Simulation summary

With DFT (PBEsol), we obtain for yttrium hexaboride (space group Pm-3m, No. 221) an E_f of -0.4 eV/atom.

With DFT-LDA, we obtain for NiIrCl6 (space group C2, No. 5) a V/N of 20 Å³ per atom.

Calculations on AsTe (space group Fm-3m, No. 225) (ε_biax = +0.5% in the (111) plane) with DFT (PBE) yield a V/N of 26 Å³ per atom.

With DFT (PBE), we obtain for BaSnZr2O6 (space group Pmm2, No. 25) (ε_biax = -1.2% in the (010) plane) a unit cell dimension a of 4.148 Å, a unit-cell parameter b of 8.473 Å, a c of 4.226 Å, a density of 5.974 g/cm^3, a mean NN distance of 2.167 Å and a shortest Sn nearest-neighbour distance of 2.382 Å.

With PBE+D3, we obtain for BiGa2N3 (space group Imm2, No. 44) an E_f of 0.0 eV/atom.

Calculations on InGa3O6 (space group R3) (+2% biaxial strain in the (0001) plane, other dimensions held) with DFT (PBEsol) yield a conduction-band effective mass of 0.18 m₀.

With DFT (PBE), we obtain for B2 RuHf (space group Pm-3m) an electronic DOS in a window of about ±0.2 eV centered on the Fermi energy of 0.231 states/eV per atom, an average Fermi velocity of 6.962 10⁵ m/s, a G_H of 98.48 GPa, a modulus of elasticity (Hill average) of 253.6 GPa, an elastic stiffness constant C11 of 377.9 GPa and an elastic stiffness constant C12 of 109.0 GPa.

With rev-vdW-DF2, we obtain for SnHgSeTe (space group Pm, No. 6) (remark: doubtful: the k-mesh, or the interpolation on it, may be too coarse) an electronic DOS in a window of about ±0.2 eV centered on the Fermi energy of 0.436 states/eV per atom.